1. BaSrNiRh (R3m): r2SCAN+rVV10 universal elastic anisotropy index 18
2. LaSn (Cmcm): r2SCAN volume 32 Å^3/atom
3. anti-Ruddlesden-Popper Ca₄Sb₂O (I4/mmm, #139), substitutional iron on the calcium site, site 4c at 0 0.5 0: r2SCAN+rVV10 with HSE06 band edges E_CBM - E(0/1-) 0.28 eV
4. V₂FeCo (P4/mmm, #123): r2SCAN with spin–orbit coupling magnetocrystalline anisotropy constant -0.41 MJ/m³, magneto-crystalline anisotropy energy E_MCA -0.031 meV per magnetic atom
5. CsSr₂OsO₅ (Immm, #71), 189Os Mössbauer spectroscopy: r2SCAN quadrupole coupling eQV_zz at the Os site 16.20 mm/s, principal EFG component V_zz at the Os site 22.7 ×10²¹ V/m², η of the EFG at Os 0.45
6. K₂Na₃OsO₆ (C2/m, #12): r2SCAN abs(C_Q) for Os 319 MHz, position of the highest-frequency peak in the osmium NQR spectrum 164 MHz
7. Sr₃P₆O₆N₈ (P3̄, #147), nitrogen self-interstitial, in equilibrium with the phases into which the crystal would decompose: r2SCAN with HSE06 band edges (remark: further charges may be stable) defect formation energy of the +3 charge state for E_F at the valence band edge 1.69 eV, defect formation energy of the +2 charge state for E_F at the valence band edge 2.33 eV
8. CuAuTe₂ (I4̄2d, #122): r2SCAN+rVV10 principal EFG component V_zz at the Au site 4.74 ×10²¹ V/m², η of the EFG at Au 0.00
9. Ca₁₁Re₄O₂₄ (I4₁, #80): r2SCAN elastic stiffness constant C13 65.3 GPa
10. PdAuAl (P1̄, #2): r2SCAN η of the EFG at Pd 0.12, principal EFG component V_zz at the Au site -11.9 ×10²¹ V/m², η of the EFG at Au 0.72
11. MoSSe monolayer (S side down) contacted by purple plague (111): r2SCAN+rVV10 E_vac(with sheet) − E_vac(without sheet) -0.233 eV
12. SrSc₂(SeO₃)₄ (P1̄, #2), substitutional manganese on the scandium site, site 1e at 0.5 0.5 0, in the growth that favours it most: r2SCAN with HSE06 band edges (remark: further charges may be stable) defect formation energy of the +4 charge state for E_F at the valence band edge -0.88 eV, defect formation energy of the 0 charge state for E_F at the valence band edge 0.17 eV
13. K₃Na₂BiF₉ (P3̄m1, #164): r2SCAN volume 17 Å^3/atom
14. Co5Pt6Cu (Cmmm): r2SCAN with spin–orbit coupling magnetocrystalline anisotropy constant 0.080 MJ/m³, magneto-crystalline anisotropy energy E_MCA 0.016 meV per magnetic atom
15. PdPt2F9 (C2): r2SCAN spin splitting between the valence band edges 0.68 eV, fully spin-polarised energy range at the bottom of the conduction band 0.14 eV
16. ordered AlAs₀.₅P₀.₅ (P4̄m2, #115): r2SCAN (remark: signs depend on the cell's orientation) bare electronic contribution to r13 -1.43 pm/V, bare electronic contribution to r51 -1.43 pm/V
17. Ni₃VSe₂S₂ (Cmm2, #35): r2SCAN with spin–orbit coupling m_orb(V) for M ∥ b 0.001 μ_B, m_orb(Se) for M ∥ b 0.003 μ_B, orbital moment μ_L of V for spins parallel to the c axis -0.002 μ_B, orbital moment μ_L of Se for spins parallel to the c axis 0.003 μ_B
18. Ge₃As₂Te₆ (R3̄m, #166): r2SCAN with spin–orbit coupling (remark: The undoped crystal's own electrons and holes change the coefficient by 10 μV/K or more up to 10¹⁸ per cm³ at 300 K, up to 10¹⁹ at 600 K and up to 10²⁰ at 900 K, and the second set's often at heavier doping and lower temperature too. Those values hang on the gap, and on giving electrons and holes the same relaxation time. r2SCAN usually makes a gap too narrow) 300 K thermoelectric power (TEP) without doping 59 μV K⁻¹, 600 K thermoelectric power (TEP) without doping 67 μV K⁻¹, 900 K thermoelectric power (TEP) without doping 22 μV K⁻¹
19. Ca₄PtZn₃ (Pmm2, #25): r2SCAN principal EFG component V_zz at the Pt site -14.6 ×10²¹ V/m², η of the EFG at Pt 0.96
20. La₆CoPtIn₂ (P1̄, #2): r2SCAN principal EFG component V_zz at the Pt site 11.2 ×10²¹ V/m², η of the EFG at Pt 0.32
21. monolayer bismuth oxyiodide stacked on monolayer germanium diiodide: r2SCAN+rVV10 with HSE06 band edges (remark: this method failed a lab check: barrier for holes) VBO (GeI₂ relative to BiOI) 0.534 eV
22. CaNiN (P4₂/mmc, #131): r2SCAN hull distance 0.0 meV atom⁻¹, cohesive energy 4.61 eV atom⁻¹, total density of states (TDOS) at E_F 0.05 per eV per atom, Sommerfeld constant without mass enhancement 0.33 mJ/(mol K²), calculated density 4.26 g cm⁻³
23. Zr₆MnSb₂ (P6̄2m, #189): r2SCAN with spin–orbit coupling magnetocrystalline anisotropy constant 0.21 MJ/m³, magneto-crystalline anisotropy energy E_MCA 0.25 meV per magnetic atom
24. ZrCrIn₅ (P4/mmm, #123): r2SCAN with spin–orbit coupling Cr orbital moment for magnetization along the a axis -0.017 μ_B
25. Rb₂Pt₃S₄ (Fmmm, #69), vacant sulfur site, in the growth that favours it most: r2SCAN+rVV10 with HSE06 band edges defect formation energy of the -2 charge state for E_F at the valence band edge 5.88 eV
26. Nb₄AlC₃ MAX phase: r2SCAN with spin–orbit coupling (remark: The undoped crystal's own electrons and holes change the coefficient by 10 μV/K or more up to 10²¹ per cm³ at 300 K, up to 10²¹ at 600 K and up to 10²¹ at 900 K, and the second set's often at heavier doping and lower temperature too. Those values, of which some even have their sign reversed, hang on the overlap, and on giving electrons and holes the same relaxation time. r2SCAN can close a real gap. HSE06 gives these bands no gap) undoped electrical conductivity over relaxation time along the c axis at 300 K 85 ×10¹⁸ per Ω m s, undoped electrical conductivity over relaxation time along the c axis at 600 K 85 ×10¹⁸ per Ω m s, undoped electrical conductivity over relaxation time along the c axis at 900 K 86 ×10¹⁸ per Ω m s
27. CoRhAs (Pnma): r2SCAN with spin–orbit coupling magnetocrystalline anisotropy constant 0.068 MJ/m³, magneto-crystalline anisotropy energy E_MCA 0.017 meV per magnetic atom
28. Zn₄P₆N₁₂Te (I4̄3m, #217), p-type carriers: HSE06 with spin–orbit coupling maximum S²σ/τ at 300 K 15 ×10¹⁰ W/(m K² s), maximum S²σ/τ at 600 K 16 ×10¹⁰ W/(m K² s), maximum S²σ/τ at 900 K 14 ×10¹⁰ W/(m K² s)
29. BaAl2Si2 (Cmcm): r2SCAN with spin–orbit coupling (remark: The undoped crystal's own electrons and holes change the coefficient by 10 μV/K or more up to 10²¹ per cm³ at 300 K, up to 10²¹ at 600 K and up to 10²¹ at 900 K, and the second set's often at heavier doping and lower temperature too. Those values, of which some even have their sign reversed, hang on the overlap, and on giving electrons and holes the same relaxation time. r2SCAN can close a real gap) S (undoped, τ ∝ 1/DOS, 600 K) 6 μV K⁻¹
30. BaAgAu₂Si (P4/mmm, #123): r2SCAN principal EFG component V_zz at the Au site -32.9 ×10²¹ V/m², η of the EFG at Au 0.18, abs(C_Q) for Au 435 MHz, position of the highest-frequency peak in the gold NQR spectrum 219 MHz
31. ZrMnGe (P4/nmm, #129): r2SCAN with spin–orbit coupling orbital moment μ_L of Mn for spins parallel to the c axis 0.009 μ_B, Zr orbital moment for magnetization along the a axis -0.012 μ_B, Mn orbital moment for magnetization along the a axis 0.011 μ_B
32. Sb₂Se₃ (C2/m, #12), p-type carriers: r2SCAN with spin–orbit coupling (remark: The undoped crystal's own electrons and holes change the coefficient by 10 μV/K or more up to 10¹⁸ per cm³ at 600 K and up to 10¹⁹ at 900 K, and the second set's often at heavier doping and lower temperature too. Those values, of which some even have their sign reversed, hang on the gap, and on giving electrons and holes the same relaxation time. r2SCAN usually makes a gap too narrow. HSE06 gives these bands a gap of 0.75 eV) largest ratio of power factor to scattering time at 300 K with a thermopower of at least 100 μV/K in magnitude 17 ×10¹⁰ W/(m K² s)